The vacancy-Fe pair (v_Ga–Fe_Ga) in wurtzite GaN in P63mc (ground-state structure at each charge state q) was studied in HSE06 hybrid DFT (remark: the spin is unsure; not checked against measurements), where its relaxation volume (charge +1, Fermi level at the valence band top) equals 6.9 Å³, its relaxation volume (charge +1, Fermi level at the conduction band bottom) equals 13.0 Å³, its slope of the formation energy with tensile biaxial strain in the (001) plane (charge +1, Fermi level at the valence band top) equals -156 meV/%, its slope of the formation energy with tensile strain under uniaxial stress along [100] (charge +1, Fermi level at the valence band top, minimum over orientations) equals -56 meV/% and its slope of the formation energy with tensile strain under uniaxial stress along [100] (charge +1, Fermi level at the valence band top, maximum over orientations) equals -47 meV/%.

Within r2SCAN meta-GGA, an O atom (bonded to 3 In and 1 Zn; 2.86 Å from the defect) at interstitial H (charge +1; as a hydroxyl; nearest metals Zn at 2.3 Å, Zn at 2.4 Å, Zn at 2.5 Å, In at 2.6 Å and Zn at 2.7 Å) in amorphous In-Zn oxide (In:Zn = 1:2) (remark: not checked against measurements; a learned potential made the glass; includes a lasting rearrangement of the glass; without the cell's charged background, about 0.2 eV higher per unit of positive charge; with the core hole its sign may differ) is found to have an initial-state O 1s binding-energy shift (relative to its element's mean in the defect-free film) of -0.08 eV and an initial-state O 1s binding-energy shift (relative to the same atom without the defect) of 0.00 eV.

RhF6* on Si-precovered Rh(111), 9.9 Si nm⁻² (slab area 1.01 × 10⁻¹⁴ cm² per cell) was studied in RPBE//rev-vdW-DF2 (remark: the same calculation in rev-vdW-DF2 missed its lab check on clean surfaces; an adsorbed state may be short-lived; it may split as it lands), where its adsorption energy (negative if bound) equals -6.51 eV and its change in adsorption energy from the clean surface (positive if weaker) equals -3.45 eV.

The vacancy-Mg pair (v_O–Mg_Hf) in o-HfO2 in Pca21 (charge +1, spin 1/2, on the O site with 3 Hf at a mean 2.10 Å, about C1 symmetry, nucleus: O with 1 Mg at 2.06 Å and 3 Hf at 2.10 to 2.21 Å, 2.86 Å from the atom with the most spin) was studied in r²SCAN on HSE06 geometries (remark: this charge is never the stable one; the electron may be partly the host's own; in a test radical the isotropic part was over 25% off the all-electron value), where its isotropic ¹⁷O hyperfine coupling a equals -4.74 MHz and its axial ¹⁷O hyperfine coupling b (A∥ = a + 2b) equals -4.69 MHz.

Within PBEsol on r²SCAN+rVV10 geometries, a shorted capacitor of polar (Pca21) Hf0.5Zr0.5O2 (111) between Pt(111) electrodes (6 cation planes thick, ordered alloy, fcc Pt strained to fit the film, abrupt single-domain model, polarization counted from cubic fluorite, with Nb in place of all the outermost cations and 1/2 O added for each outermost cation at its top interface, polarized toward the top interface) (remark: not checked against measurements; an electrode reconstructed; rough, as the potential in the film isn't linear; the film became distorted at an interface; an electrode reconstructed in the reference capacitor) is found to have a shift of the top interface's electron barrier from the stoichiometric interface's of -0.41 eV.

Mg replacing Si at the (114)[1-10] STGB in C11b WSi2 (0.82 nm² per solute atom) was studied in r2SCAN meta-GGA (remark: not checked against measurements), where its Rice-Wang change in the work of separation per solute atom (negative if embrittling) (solute at its most stable site on either fracture surface) equals -0.93 eV, its change in the work of separation per area (solute at its most stable site on either fracture surface) equals -0.18 J/m² and its free-surface segregation energy from a substitutional site in bulk WSi2 (negative if bound) (solute at its most stable site on either fracture surface) equals -1.24 eV.

The Pd interstitial (Pd_i) in ferroelectric LiNbO3 in R3c (Δμ_i = 0 for all elements, relative to the elemental phases) was studied in rev-vdW-DF2 with HSE06 band edges (remark: a lower state may be missing; an unsure finite-size correction; the guest may have taken a host atom's site; not checked against measurements), where its formation energy with Fermi level in mid gap equals 2.08 eV and its most stable charge with Fermi level in mid gap equals 4 e.

An O atom (neighbours Ga at 1.88 Å (which has 4 O), In at 2.10 Å (6 O), In at 2.25 Å (5 O), Zn at 2.44 Å (5 O); 3.33 Å from the defect) at an O vacancy (charge +2; the missing O was bonded to 3 In and 1 Ga; nearest metals Ga at 2.0 Å, In at 2.3 Å, In at 2.4 Å, In at 2.9 Å and In at 3.5 Å) in amorphous In-Ga-Zn oxide (In:Ga:Zn = 10:1:1) (1 eV broadening, energy scale calibrated to ZnO's measured peak) was studied in r²SCAN with half a core hole (remark: such values missed their lab check; a learned potential made the glass; includes a lasting rearrangement of the glass), where its onset of the O K-edge absorption (where the cross-section reaches 0.25 Mb) equals 531.61 eV, its centroid of the O K-edge absorption (over 528 to 548 eV) equals 538.38 eV, its peak energy of the O K-edge absorption (1st of 2 peaks) equals 533.7 eV and its peak energy of the O K-edge absorption (2nd of 2 peaks) equals 537.4 eV.

Hf-site Co (Co_Hf) in zircon-type HfO4Si (spin-polarized, total moment 3 μB at charge state -2 and 2 μB at charge state -3) was studied in HSE06 hybrid DFT (remark: such values missed their lab check), where its relaxation energy (charge -2, from the geometry of charge -3) equals 1.13 eV, its Huang Rhys factor (charge -2, from the geometry of charge -3) equals 30, its effective phonon energy (charge -2, along the -2/-3 configuration coordinate) equals 31 meV, its effective phonon energy (charge -3, along the -2/-3 configuration coordinate) equals 28 meV and its emission width at 0 K (hole capture at charge -3) equals 0.55 eV.

An O atom (neighbours Zn at 1.93 Å (which has 4 O), In at 2.08 Å (4 O), In at 2.10 Å (5 O); 2.38 Å from the defect) at an O vacancy holding two H (charge 0; as two H on metals; the missing O was bonded to 2 In and 1 Ga; nearest metals Ga at 1.8 Å, In at 2.1 Å, In at 2.5 Å, Ga at 3.0 Å and Zn at 3.0 Å) in amorphous 2:3:1 indium-gallium-zinc oxide was studied in r2SCAN meta-GGA (remark: such values missed their lab check; a learned potential made the glass), where its quadrupole coupling C_Q of ¹⁷O equals 4.72 MHz and its field-gradient asymmetry η equals 0.23.

An In atom (bonded to 6 O; to 5 O without the defect; 3.28 Å from the defect) at interstitial H (charge -1; as a hydroxyl; nearest metals Ga at 2.5 Å, In at 2.5 Å, In at 2.9 Å, In at 2.9 Å and Ga at 2.9 Å) in amorphous In-Ga-O with In:Ga = 2:1 was studied in r2SCAN meta-GGA (remark: not checked against measurements; a learned potential made the glass; metals trap two of the electrons, and in HSE06 such forms are almost never as stable as charge +1; includes a lasting rearrangement of the glass; without the cell's charged background, about 0.2 eV higher per unit of positive charge; with the core hole its sign may differ), where its initial-state In 1s binding-energy shift (relative to its element's mean in the defect-free film) equals 0.13 eV and its initial-state In 1s binding-energy shift (relative to the same atom without the defect) equals 0.02 eV.

Manganese atoms randomly occupying molybdenum lattice sites in cubic Mo in Im-3m (12.0 per 100 host sites, ferromagnetic initial configuration) was studied in DFT (PBEsol) (remark: from only two cells), where its rough share of the projected density of states at the Fermi level (on Mo) equals 74 % and its rough share of the projected density of states at the Fermi level (on Mn) equals 26 %.

gaseous B(NH2)2 (name: diamidoboron) was studied in binary-encounter-Bethe (BEB) theory on G0W0 levels//ωB97X-D3(BJ) (remark: not checked against measurements), where its electron-impact ionization rate coefficient (Maxwellian electrons, kT = 2 eV) equals 4.2e-16 m³/s, its electron-impact ionization rate coefficient (Maxwellian electrons, kT = 3 eV) equals 2.5e-15 m³/s, its electron-impact ionization rate coefficient (Maxwellian electrons, kT = 5 eV) equals 1.3e-14 m³/s and its electron-impact ionization rate coefficient (Maxwellian electrons, kT = 10 eV) equals 5.8e-14 m³/s.

An ordered monolayer of the sulfonic acid C6H6O3S (R-SO3H → RSO3* + ½ H2, R = phenyl) on clean tantalum (110) surface (3.72 molecules/nm², 2 per cell) was studied in rev-vdW-DF2 (remark: this kind of calculation missed its lab check; such tilts were far too large; a ring has leant over, and binds through its carbons), where its mean tilt of the tails from the surface normal equals 79 degrees.

Within r²SCAN+rVV10//rev-vdW-DF2, Al(CH3)F2 on Al-terminated NiAl(100) (remark: the same calculation in rev-vdW-DF2 missed its lab check) is found to have an adsorption energy (negative if bound) of -2.89 eV and a formation energy (against Al(s), CH4(g), HF(g) and H2(g)) of -4.92 eV.

Si-site Ni (Ni_Si) in zinc-blende GeSi (an ordered alloy, charge -2, spin 1, about C3v symmetry, nucleus: Ni with 4 Ge at 2.33 Å, part of the defect and with the most spin) was studied in HSE06 hybrid DFT, where its net spin on the atom (in its Voronoi cell) equals 1.302 electrons, its net s spin on the atom (in its PAW sphere) equals 0.006 electrons, its net p spin on the atom (in its PAW sphere) equals 0.043 electrons and its net d spin on the atom (in its PAW sphere) equals 1.111 electrons.

an individual H atom on the (110) surface of Nb was studied in r²SCAN+rVV10, where its distance to the nearest Nb atom (at its lowest site) equals 2.03 Å, its height above the clean surface's outermost atom (at its lowest site) equals 1.08 Å, its Bader charge (at its lowest site) equals -0.61 e and its magnitude of its Hirshfeld spin moment (at its lowest site) equals 0.00 μB.

Within PBEsol on rescaled r²SCAN geometries, a free-standing 1.35 nm diameter [110] nanowire of CuAl2 in I4/mcm (84 atoms per repeat, as Al56Cu28, 300 K, current along the wire) (remark: not checked against measurements) is found to have a ballistic conductance (Fermi level shifted by -0.2 eV) of 7.85 G₀, a ballistic conductance (Fermi level shifted by +0.1 eV) of 8.28 G₀ and a ballistic conductance (Fermi level shifted by +0.2 eV) of 6.01 G₀.

Ge on Zn's site in zinc-blende ZnSe in F-43m (charge +2, no free-carrier scattering, 1e20 defects/cm³) was studied in PBEsol (partly with r²SCAN force constants) + T-matrix and Boltzmann transport (remark: the same calculation in r2SCAN missed its lab check on dopants that give free carriers; the change in the bonds probably reaches beyond the atoms calculated), where its lattice thermal conductivity at 300 K (with only the defect's mass change) equals 18.1 W/(m K).

In_4 on bare Ge(100)-p(2×2) with tilted (buckled) dimers (adsorbed without reacting with the surface) was studied in r²SCAN+rVV10 (remark: this method missed its lab check; may include a change of the surface itself), where its energy of the heaped or upright form less the flat-lying form equals 1.37 eV.

The recoil ejection of SiCl from the surface of Cl-terminated Si(100)-(2×1) (one Cl per dimer atom) (same velocity given to every atom of SiCl at 25° from the outward normal, random unshadowed azimuth, Si-Si bonds to the surface: 3, Si 1.94 Å beneath the highest atom, 1.18 nm² cell, T = 0 K) was studied in r²SCAN molecular dynamics (remark: this method missed its lab check on differences between elements' cohesive energies; the threshold for a recoil of one of its atoms alone could be quite different), where its threshold recoil energy equals 9.17 eV and its ratio of the threshold recoil energy to the frozen-atom removal energy equals 1.47.

transition state 3 for the OH⁻-mediated scission of the Si–Si bond in Si(SiH3)2(OH)–SiH3 (model cluster for Si) in water (4 further explicit waters, etchant at 1 mol/L, associative path; at this point: H transfer) was studied in ωB97M-V/SMD//B3LYP-D4, where its intrinsic atomic orbital charge on the central Si equals 1.04 e and its intrinsic atomic orbital charge on the leaving Si equals -0.03 e.

Within DFT (PBEsol), S transport along the (10-13)/[1-210] symmetric tilt grain boundary in hexagonal close-packed Ru (remark: the same calculation in r2SCAN missed its lab check) is found to have a segregation energy from its most stable site in bulk Ru (negative if bound) of -1.35 eV.

Within PBEsol on HSE06 geometries, an O vacancy (charge 0; 1.0 Å into the amorphous SiO2 from the interface; nearest its centre are Si at 1.2 Å, Si at 1.4 Å and O at 2.2 Å) in a stack of SiO2/Si(111) stack (remark: atoms' shifts narrowly missed their lab check; one small model of the interface) is found to have an initial-state Si 2p binding-energy shift caused by the defect (mean over 2 atoms 3.9 Å from the defect's centre) of -0.01 eV and an initial-state Si 2p binding-energy shift caused by the defect (one atom 4.0 Å from the defect's centre) of -0.01 eV.